Simulation summary

## InGaZnO4 (amorphous), Zn atom (neighbours O at 1.88, 1.99 and 2.05 Å; H at 1.66 Å; nearest metal In at 3.01 Å; 1.66 Å from the defect) at an O vacancy holding one H (charge +1; as H on metal; the missing O was bonded to 3 In and 1 Zn; nearest metals Zn at 1.8 Å, In at 2.1 Å, In at 2.4 Å, In at 2.5 Å and Ga at 3.6 Å)
r²SCAN ΔSCF results
remark: not checked against measurements; a learned potential made the glass; without the cell's charged background, about 0.2 eV higher per unit of positive charge
Zn 2p XPS binding energy shift vs. the mean over Zn atoms in the defect-free film: 0.37 eV

## β-Ga2O3, F_O defect, orientation-averaged, 1×10²⁰ cm⁻³ defects in the +1 charge state, three-coordinate oxygen site bonded to two octahedral gallium atoms, without scattering by free carriers
PBEsol (partly with r²SCAN force constants) + T-matrix and Boltzmann transport results
remark: the same calculation in r2SCAN missed its lab check on dopants that give free carriers; the defect's scattering is probably a little low; probably a little high, from the phonon mesh
lattice thermal conductivity reduction at 300 K: 5.7 %
thermal resistivity increment ΔW (300 K): 3.5 m K/kW

## clean (0001) surface of ruthenium, reaction Ti(NMe2)4 → C8H23N4Ti* + H* (by C-H scission; Ti(NMe2)4 = tetrakis(dimethylamido)titanium) at a full inhibitor layer of butanethiol (bound by BuSH → C4H9S* + ½ H2; 5.7 per nm²), 10 Pa gas pressure, 1.57 nm² cell
transition-state theory on rev-vdW-DF2//r²SCAN+rVV10 results
remark: not checked against measurements; a surface atom is drawn up, over an unknown barrier; from a constrained structure, not a true saddle; the final products' energy is unknown; with estimated vibrations
log10(r_net / s⁻¹) per site at 150 °C, competing reactions neglected: -63.3
log10(r_net / s⁻¹) per site at 250 °C, competing reactions neglected: -52.5
log10(r_net / s⁻¹) per site at 350 °C, competing reactions neglected: -45.1

## t-HfO2 (110) slab in vacuum (P42/nmc, 2 cation layers), Miller indices referred to a 3.6 × 3.6 × 5.2 Å cell, 2 H2O adsorbed per 26 Å² surface cell on each side
r²SCAN+rVV10 results
remark: not checked against measurements
mean metal–ligand bond distance ⟨d⟩ in metal layer 1 numbered from the surface and averaged over the two faces: 2.159 angstrom

## ordinary-density a-SiO2 constructed with a bond-switching algorithm, reaction Si-O + HF → Si-F + H-O of one molecule with one Si-O bond, single typical site: bond length 1.63 Å, Si under attack with 4 O neighbors, departing O with 2 Si neighbors and a bond angle of 130°
transition-state theory on r²SCAN+rVV10 results
remark: not checked against measurements; the glass is a bond-switching model; may be several orders of magnitude too high; no tunnelling or back reaction
log₁₀ k (k in s⁻¹, from the reactant complex, 25 °C): -12.6
log₁₀ k_eff (effective rate per bond in s⁻¹, equilibrium with 1 bar gas, 25 °C): -12.6

## CH3CHCH2 adsorbed on Mo(321)
optB88-vdW//rev-vdW-DF2 results
remark: the same calculation in rev-vdW-DF2 missed its lab check on binding energies
ΔG_ads (harmonic approximation, 200 °C, 10 Pa): -0.41 eV
ΔG_ads (harmonic approximation, 300 °C, 10 Pa): -0.14 eV
ΔG_ads (harmonic approximation, 400 °C, 10 Pa): 0.12 eV

## O in place of one Co atom 0.7 Å below the Si-terminated CoSi2(111) surface, O relaxes off the site
RPBE on rescaled rev-vdW-DF2 geometries results
remark: the same calculation in rev-vdW-DF2 missed its lab check on pure metals; the thin clean slab is slightly more stable with its upper planes slid
substitutional incorporation energy of O from H2O gas, with H2 released and the displaced Co placed in ferromagnetic solid Co: 1.55 eV
energy of segregation from the corresponding site 3.8 Å deep to this site (negative if favorable): -0.85 eV

## β-Si3N4(0001) with 6.0 OH and 6.0 NH per nm², tetrakis(dimethylamido)hafnium adsorbed on a full inhibitor layer of (dimethylamino)trimethylsilane (bound by SiMe3(NMe2) + H* → SiC3H9* + C2H7N; 2.0 per nm²), 1.50 nm² cell
ωB97M-V//r²SCAN+rVV10 results
remark: not checked against measurements; the slab has a lower form
non-dissociative adsorption energy (negative if bound): -0.61 eV

## hydroxylated α-Al2O3 (0001) facet with bridge-bonded OH at a surface concentration of 15.3/nm², surface Al atom (bonded to 6 O; 1.2 Å below the surface's top heavy atom; one of 7 alike)
r²SCAN on r²SCAN+rVV10 geometries results
ground-state Bader charge of Al: 2.52 e
q_Bader(Al) with the core hole (hole charge included): 2.98 e

## acetic acid adsorbed on bare rutile SnO2(110), coverage 0.78 per nm², reacted: split into C2H3O2 (on Sn) and H (on O), 1 O-H bond opened
ωB97M-V//r²SCAN+rVV10 results
remark: depends on the slab's thickness; other products may be lower
adsorption energy with surface reaction, referenced to the gas-phase molecule (exothermic negative): -3.30 eV

## TiHN* decomposition to TiH* + N* on the mixed N–Ti termination of TiN(100)
optB88-vdW//rev-vdW-DF2 results
remark: this method puts whole depositions too far uphill
ΔE of reaction with adsorbates at infinite separation: 3.16 eV

## a-GaZnO (Ga:Zn = 5:1), Zn atom (neighbours O at 1.86, 1.98, 2.03 and 2.08 Å; nearest metal Ga at 2.67 Å; 4.87 Å from the defect) at an O vacancy holding one H (charge 0; as H on metal; the missing O was bonded to 3 Ga; nearest metals Ga at 1.6 Å, Ga at 1.8 Å, Ga at 2.0 Å, Ga at 3.5 Å and Ga at 3.5 Å)
r²SCAN results
remark: a learned potential made the glass; the structure isn't a minimum in HSE06; this form is never the stable one in HSE06
s-like net spin within the atom's PAW radius: 0.003 electrons
on-site p spin magnetisation within the PAW radius: 0.003 electrons
d spin density integrated over the atom's PAW sphere: 0.002 electrons